When gaseous V(NtBu)H3 (name: (tert-butylimido)trihydridovanadium) is calculated with ωB97M-V without VV10//ωB97X-D3(BJ) (remark: not checked against measurements), the mean static electronic polarizability is 15.3 Å³.